When Ag3Zn5Al3 in No. 160 is calculated with r2SCAN meta-GGA, the magnetic moment per atom is 0.00 μ_B/atom. When BaTi2SnO6 in No. 160 is calculated with r2SCANh, the magnetic moment per atom is 0.00 μ_B/atom. We ran r2SCAN meta-GGA on YMn2H6 in F-43m and found that its magnetic moment per atom is 0.00 μ_B/atom. When Ca5BiO5 in No. 123 is calculated with rev-vdW-DF2, the magnetic moment per atom is 0.00 μ_B/atom. We ran r2SCAN+rVV10 on Pt4SnGe3Te4 in R3 and found that its magnetic moment per atom is 0.00 μ_B/atom. When BaZnSbP in No. 129 is calculated with rev-vdW-DF2, the magnetic moment per atom is 0.00 μ_B/atom. We ran r2SCAN+rVV10 on Hf(TeO3)2 in No. 205 and found that its magnetic moment per atom is 0.00 μ_B/atom. When Ni3ZnN in No. 194 is calculated with r2SCAN meta-GGA, the magnetic moment per atom is 0.00 μ_B/atom. We ran r2SCAN meta-GGA on Sc3TiRh4SbTe3 in No. 215 and found that its magnetic moment per atom is 0.00 μ_B/atom. We ran r2SCANh on SrCN2 in No. 140 and found that its magnetic moment per atom is 0.00 μ_B/atom. When BaCaInSbO6 in No. 4 is calculated with HSE06 hybrid DFT, the magnetic moment per atom is 0.00 μ_B/atom. We ran HSE06 hybrid DFT on BaTa2Se4 in No. 57 and found that its magnetic moment per atom is 0.00 μ_B/atom. We ran r2SCAN meta-GGA on PtB in P-3m1 and found that its magnetic moment per atom is 0.00 μ_B/atom. We ran r2SCAN+U on WMoO4 in No. 65 and found that its magnetic moment per atom is 0.00 μ_B/atom. When MgTi3N in No. 221 is calculated with r2SCAN meta-GGA, the magnetic moment per atom is 0.00 μ_B/atom. We ran r2SCAN meta-GGA on CsBaBi in No. 129 and found that its magnetic moment per atom is 0.00 μ_B/atom. When Mg2InH2 in I4/mmm is calculated with DFT (PBEsol), the magnetic moment per atom is 0.00 μ_B/atom. When YScTe6 in Amm2 is calculated with DFT (PBEsol), the magnetic moment per atom is 0.00 μ_B/atom. We ran r2SCAN meta-GGA on TaWB2 in No. 119 and found that its magnetic moment per atom is 0.00 μ_B/atom. When Sm5YN4 in No. 166 is calculated with r2SCAN meta-GGA (remark: 4f moments left out; the magnetic order is undecided), the magnetic moment per atom is 0.00 μ_B/atom. We ran r2SCAN meta-GGA on Nb3Si2B2 in No. 71 and found that its magnetic moment per atom is 0.00 μ_B/atom. We ran r2SCAN meta-GGA on NaLi2Ca3Mg3SbAs2Te3 in No. 156 and found that its magnetic moment per atom is 0.00 μ_B/atom. When SnGeTeSe in No. 160 is calculated with r2SCAN meta-GGA, the magnetic moment per atom is 0.00 μ_B/atom. We ran r2SCAN meta-GGA on K2Au in No. 140 and found that its magnetic moment per atom is 0.00 μ_B/atom. When MgBe3SiN4 in No. 84 is calculated with HSE06 hybrid DFT, the magnetic moment per atom is 0.00 μ_B/atom. When TaFeCoBe in F-43m is calculated with r2SCAN meta-GGA, the magnetic moment per atom is 0.00 μ_B/atom. When W3B4 in Immm is calculated with r2SCAN meta-GGA, the magnetic moment per atom is 0.00 μ_B/atom. When CaFe2O4-type BaLa2O4 is calculated with r2SCAN meta-GGA, the magnetic moment per atom is 0.00 μ_B/atom. We ran r2SCAN meta-GGA on Mg2InGa4 in No. 139 and found that its magnetic moment per atom is 0.00 μ_B/atom. We ran r2SCAN meta-GGA on Ti2VWC4 in I-4m2 (remark: the magnetic order is undecided) and found that its magnetic moment per atom is 0.00 μ_B/atom. We ran r2SCAN meta-GGA on BiInSe2 in No. 5 and found that its magnetic moment per atom is 0.00 μ_B/atom. When Pt7I8Br6 in No. 1 is calculated with r2SCAN meta-GGA, the magnetic moment per atom is 0.00 μ_B/atom.